Computed values

Task: estimate the GGA-PBEsol result for SnNb2CCl2 (P-3m1, No. 164).
Answer: formation enthalpy -0.9 eV per atom

Task: estimate the r2SCAN+D4 result for HgIF (Pmmn, No. 59).
Answer: formation enthalpy -1.0 eV per atom

Task: estimate the r²SCAN result for BiVS2 (P6_3/mmc, No. 194).
Answer: formation enthalpy -0.8 eV per atom

Task: estimate the GGA-PBEsol result for SrIn2Pb2 (I4/mmm, No. 139).
Answer: formation enthalpy -0.2 eV per atom

Task: estimate the r²SCAN result for Li6HfTi2N6 (P-3, No. 147).
Answer: formation enthalpy -1.3 eV per atom

Q: What does r²SCAN give for RbBe2F5 (P321, No. 150)?
A: The formation enthalpy is -3.4 eV per atom.

Q: What does r²SCAN give for DyBO3 (dysprosium borate) (P2_12_12_1, No. 19)?
A: The formation enthalpy is -3.4 eV per atom.

Task: estimate the r²SCAN result for CsNaO2 (P63/mmc).
Answer: formation enthalpy -1.1 eV per atom

Q: What does r²SCAN give for LiCa2Si2 (P4/mbm, No. 127)?
A: The formation enthalpy is -0.4 eV per atom.

Task: estimate the r²SCAN result for YTiGe (P4/nmm, No. 129).
Answer: formation enthalpy -0.8 eV per atom

Task: estimate the r2SCAN+rVV10 result for CsSiPTe (Cc, No. 9).
Answer: formation enthalpy -0.5 eV per atom

Task: estimate the r2SCAN+rVV10 result for Y5I8 (C2/m, No. 12).
Answer: formation enthalpy -1.3 eV per atom

Q: What does HSE06+D3 give for BaSb2F12 (barium hexafluoroantimonate) (P-1, No. 2)?
A: The formation enthalpy is -2.8 eV per atom.

Task: estimate the rev-vdW-DF2 result for SnSeS (R-3m, No. 166).
Answer: formation enthalpy -0.4 eV per atom

Task: estimate the r²SCAN result for Ca2NF (Fd-3m).
Answer: formation enthalpy -2.3 eV per atom

Q: What does r2SCAN+rVV10 give for Li2YS2 (P6_3/mmc, No. 194)?
A: The formation enthalpy is -1.8 eV per atom.